Calculated properties

formula; system; functional; remark; result
a-Si3N4 surface bearing 4.3 NH2 groups and 4.3 NH groups per nm²; "reaction N-H* + Hf(NO3)4 → N-Hf(NO3)3* + HNO3 at a full inhibitor layer of acetylacetone (enol) (bound by Hacac + NH2* → C5H7O2* + NH3; 3.4 per nm²), in-plane cell area 1.16 nm², pressure of the gas 10 Pa"; transition-state theory on HSE06-D3(BJ)//r2SCAN+rVV10; "not checked against measurements; from a constrained structure, not a true saddle; its edge-sharing tetrahedra may be unusually reactive; one patch of a glass that a learned potential made; the final products' energy is unknown; the slab has a lower form; with estimated vibrations"; "lg(r_net / s⁻¹) per site, competing pathways excluded, T = 150 °C -52.1; lg(r_net / s⁻¹) per site, competing pathways excluded, T = 250 °C -42.3; lg(r_net / s⁻¹) per site, competing pathways excluded, T = 350 °C -36.1"
Ru (0001), bare; reaction Mo(C6H6)2 → C12H11Mo* + H* (by C-H scission), in-plane cell area 1.01 nm², pressure of the gas 10 Pa; transition-state theory on rev-vdW-DF2//r2SCAN+rVV10; "this method missed its lab check on sticking probabilities; a structure isn't fully relaxed; assumes that the H is carried off; crowded by its periodic images; the adsorbed molecule has a nearly broken bond"; "lg(r_net / s⁻¹) per site, competing pathways excluded, T = 150 °C 2.1; lg(r_net / s⁻¹) per site, competing pathways excluded, T = 250 °C 3.9; lg(r_net / s⁻¹) per site, competing pathways excluded, T = 350 °C 4.1; lg(r_net / s⁻¹) per site, competing pathways excluded, T = 450 °C 4.1"
OH-terminated amorphous HfO2 (6.7 OH nm⁻²); "reaction [C4H9S]* + HfCp2Me2 → Me* + [C4H9S]Hf(C5H5)2Me (HfCp2Me2 = bis(cyclopentadienyl)dimethylhafnium) at a full inhibitor layer of butanethiol (bound by BuSH + OH* → C4H9S* + H2O; 3.3 per nm²), in-plane cell area 1.19 nm², pressure of the gas 10 Pa"; transition-state theory on HSE06-D3(BJ)//r2SCAN+rVV10; "not checked against measurements; an unconfirmed saddle; one patch of a glass that a learned potential made; the separated products may be too high; with estimated vibrations"; "lg(r_net / s⁻¹) per site, competing pathways excluded, T = 150 °C -9.7; lg(r_net / s⁻¹) per site, competing pathways excluded, T = 250 °C -8.4; lg(r_net / s⁻¹) per site, competing pathways excluded, T = 350 °C -7.5"
OH-terminated amorphous SiO2 (4.1 OH nm⁻²); "reaction [C4H9O3P]H* + Hf(NMe2)4 → [C4H9O3P]Hf(NMe2)3* + HNMe2 (Hf(NMe2)4 = tetrakis(dimethylamido)hafnium) at a full inhibitor layer of butylphosphonic acid (bound by BuPO3H2 + OH* → PC4H10O3* + H2O; 3.4 per nm²), in-plane cell area 1.45 nm², pressure of the gas 10 Pa"; transition-state theory on optB88-vdW//r2SCAN+rVV10; "not checked against measurements; a chelated product may be lower; from a constrained structure, not a true saddle; one patch of a glass that a learned potential made; the slab has a lower form; the top may be a constrained point on the way into the layer; with estimated vibrations"; "lg(r_net / s⁻¹) per site, competing pathways excluded, T = 150 °C 2.7; lg(r_net / s⁻¹) per site, competing pathways excluded, T = 250 °C 1.2; lg(r_net / s⁻¹) per site, competing pathways excluded, T = 350 °C 0.2"
Mo (110), bare; "reaction MoO2Cl2 → MoO2Cl* + Cl* at a full inhibitor layer of (dimethylamino)trimethylsilane (bound by SiMe3(NMe2) → SiC5H14N* + ½ H2; 2.0 per nm²), less one molecule per cell,, in-plane cell area 1.54 nm², pressure of the gas 10 Pa"; transition-state theory on optB88-vdW//r2SCAN+rVV10; "not checked against measurements; the product can fall back, so it assumes a further step that takes 1 s; with estimated vibrations"; "lg(r_net / s⁻¹) per site, competing pathways excluded, T = 250 °C -1.1; lg(r_net / s⁻¹) per site, competing pathways excluded, T = 400 °C -0.8; lg(r_net / s⁻¹) per site, competing pathways excluded, T = 550 °C -0.7"
bare TiN(100); "reaction Mo(PhEt)2 → Mo(PhEt)* + PhEt* (Mo(PhEt)2 = bis(ethylbenzene)molybdenum) at a full inhibitor layer of acetylacetone (enol) (bound by Hacac → C5H7O2* + ½ H2; 3.4 per nm²), 1.78 nm² cell, gas at 10 Pa"; transition-state theory on optB88-vdW//r2SCAN+rVV10; "not checked against measurements; a surface atom is drawn up, over an unknown barrier; from a constrained structure, not a true saddle; the final products' energy is unknown; with estimated vibrations"; "lg(r_net / s⁻¹) per site, competing pathways excluded, T = 150 °C -85.6; lg(r_net / s⁻¹) per site, competing pathways excluded, T = 250 °C -69.6; lg(r_net / s⁻¹) per site, competing pathways excluded, T = 350 °C -58.7"
bare Cu(111); "reaction SiMe2(nBu)(NMe2) → C8H20NSi* + H* (by C-H scission; SiMe2(nBu)(NMe2) = butyl(dimethylamino)dimethylsilane), 1.48 nm² cell, gas at 10 Pa"; transition-state theory on optB88-vdW//r2SCAN+rVV10; "r2SCAN+rVV10 missed its lab check on sticking probabilities; a lower path may exist; assumes that the H is carried off"; "lg(r_net / s⁻¹) per site, competing pathways excluded, T = 150 °C -4.8; lg(r_net / s⁻¹) per site, competing pathways excluded, T = 250 °C -4.6; lg(r_net / s⁻¹) per site, competing pathways excluded, T = 350 °C -4.3; lg(r_net / s⁻¹) per site, competing pathways excluded, T = 450 °C -4.1"
bare W(110); "reaction HfCp(NMe2)3 → Hf(C5H5)(NMe2)2* + NMe2* (HfCp(NMe2)3 = (cyclopentadienyl)tris(dimethylamido)hafnium) at a full inhibitor layer of 1-hexyne (bound by BuCCH → C6H9* + ½ H2; 5.4 per nm²), less one molecule per cell,, 1.48 nm² cell, gas at 10 Pa"; transition-state theory on optB88-vdW//r2SCAN+rVV10; "not checked against measurements; from a constrained structure, not a true saddle; the final products' energy is unknown; with estimated vibrations"; "lg(r_net / s⁻¹) per site, competing pathways excluded, T = 150 °C -69.8; lg(r_net / s⁻¹) per site, competing pathways excluded, T = 250 °C -57.9; lg(r_net / s⁻¹) per site, competing pathways excluded, T = 350 °C -49.7"
Si0.5Ge0.5(100)-(2×1):Cl (1 Cl per dimer atom); reaction SiH3Me → SiH2Me* + H* (SiH3Me = methylsilane), in-plane cell area 1.22 nm², pressure of the gas 10 Pa; transition-state theory on r2SCAN+rVV10; "this method missed its lab check on sticking probabilities; one random arrangement of the alloy; the product can fall back, so it assumes a further step that takes 1 s; with estimated vibrations"; "lg(r_net / s⁻¹) per site, competing pathways excluded, T = 150 °C -19.2; lg(r_net / s⁻¹) per site, competing pathways excluded, T = 250 °C -16.7; lg(r_net / s⁻¹) per site, competing pathways excluded, T = 350 °C -16.0; lg(r_net / s⁻¹) per site, competing pathways excluded, T = 450 °C -15.5"
amorphous Al2O3 with 7.2 OH per nm²; "reaction [C6H5N]H* + Hf(NMe2)4 → [C6H5N]Hf(NMe2)3* + HNMe2 (Hf(NMe2)4 = tetrakis(dimethylamido)hafnium) at a full inhibitor layer of aniline (bound by aniline + OH* → C6H6N* + H2O; 4.5 per nm²), 1.11 nm² cell, gas at 10 Pa"; transition-state theory on HSE06-D3(BJ)//r2SCAN+rVV10; "not checked against measurements; from a constrained structure, not a true saddle; one patch of a glass that a learned potential made; the final products' energy is unknown; the slab has a lower form; with estimated vibrations"; "lg(r_net / s⁻¹) per site, competing pathways excluded, T = 150 °C -60.4; lg(r_net / s⁻¹) per site, competing pathways excluded, T = 250 °C -49.9; lg(r_net / s⁻¹) per site, competing pathways excluded, T = 350 °C -42.7"
hydroxylated monoclinic ZrO2(-111), with 4.5 bridging OH per nm²; "reaction Zr(NMe2)4 → Zr(NMe2)3* + NMe2* (Zr(NMe2)4 = tetrakis(dimethylamido)zirconium) at a full inhibitor layer of (dimethylamino)trimethylsilane (bound by SiMe3(NMe2) + H* → SiC3H9* + C2H7N; 3.0 per nm²), less one molecule per cell,, 1.33 nm² cell, gas at 10 Pa"; transition-state theory on optB88-vdW//r2SCAN+rVV10; "not checked against measurements; from a constrained structure, not a true saddle; other bonds change too; the product can fall back, so it assumes a further step that takes 1 s; with estimated vibrations"; "lg(r_net / s⁻¹) per site, competing pathways excluded, T = 150 °C -4.5; lg(r_net / s⁻¹) per site, competing pathways excluded, T = 250 °C -5.9; lg(r_net / s⁻¹) per site, competing pathways excluded, T = 350 °C -8.3"
OH-terminated amorphous TiO2 (4.1 OH nm⁻²); "reaction O-H* + Hf(NMe2)4 → O-Hf(NMe2)3* + HNMe2 (Hf(NMe2)4 = tetrakis(dimethylamido)hafnium) at a full inhibitor layer of pyridine (bound by pyridine + H* → C5H6N*; 1.4 per nm²), in-plane cell area 1.46 nm², pressure of the gas 10 Pa"; transition-state theory on rev-vdW-DF2//r2SCAN+rVV10; "not checked against measurements; from a constrained structure, not a true saddle; includes a rearrangement of the surface; one patch of a glass that a learned potential made; the reference layer relaxed to a lower form; with estimated vibrations"; "lg(r_net / s⁻¹) per site, competing pathways excluded, T = 150 °C 2.9; lg(r_net / s⁻¹) per site, competing pathways excluded, T = 250 °C 1.2; lg(r_net / s⁻¹) per site, competing pathways excluded, T = 350 °C 0.0"
OH-terminated amorphous Ta2O5 (4.7 OH nm⁻²); "reaction O-H* + Hf(NMe2)4 → O-Hf(NMe2)3* + HNMe2 (Hf(NMe2)4 = tetrakis(dimethylamido)hafnium) at a full inhibitor layer of acetylacetone (enol) (bound by Hacac + OH* → C5H7O2* + H2O; 3.1 per nm²), in-plane cell area 1.27 nm², pressure of the gas 10 Pa"; transition-state theory on r2SCAN+rVV10; "not checked against measurements; from a constrained structure, not a true saddle; one patch of a glass that a learned potential made; the separated products may be too high; the slab has a lower form; with estimated vibrations"; "lg(r_net / s⁻¹) per site, competing pathways excluded, T = 150 °C -3.3; lg(r_net / s⁻¹) per site, competing pathways excluded, T = 250 °C -4.0; lg(r_net / s⁻¹) per site, competing pathways excluded, T = 350 °C -4.4"